{"compound": "Ba₂N", "space_group": "No. 166", "system": "neutral missing Ba atom (VBa), supercell of 36 atoms", "method": "DFT-PBEsol", "density of electronic states g(E) within roughly 0.4 eV on either side of the Fermi level [states/eV per atom]": 0.476}
{"compound": "NbMoC₂", "space_group": "No. 25", "system": "neutral missing C atom (VC) (next to 4 Mo and 2 Nb), 32-atom supercell, elemental reference states", "method": "DFT-PBEsol", "energy of formation [eV]": 1.1}
{"compound": "BaSi", "system": "film, in (001) orientation,, approx. thickness 10 Å, Ca instead of the outermost Ba", "method": "DFT-PBEsol", "work function φ [eV]": 3.5}
{"compound": "B3 AlP", "method": "DFT-PBEsol", "static dielectric constant κ": 11, "experimental value": "static permittivity = 9.8 (300 K)"}
{"compound": "ScSbSe2Te", "space_group": "R3m", "system": "sheet, 1 layer", "method": "PBE+D3(BJ)", "remark": "doubtful", "ionization potential [eV]": 6.0}
{"compound": "ZnO", "system": "film, in (101̄0) orientation,, approx. thickness 11 Å, Cd instead of the outermost Zn", "method": "optB88-vdW", "ionization potential [eV]": 5.3}
{"compound": "AlSb", "space_group": "F-43m", "system": "neutral Sb vacancy, 54-atom cell", "method": "DFT-PBEsol", "remark": "doubtful: the moment doesn't fit the electron count, so bands are partly filled on this k-mesh", "cell spin magnetic moment [μB]": 0.750, "maximum local spin moment [μB]": 0.048}
{"compound": "TaSiC₂", "space_group": "No. 186", "method": "DFT (r2SCAN)", "density of electronic states g(E) within roughly 0.4 eV on either side of the Fermi level [states/eV per atom]": 0.232}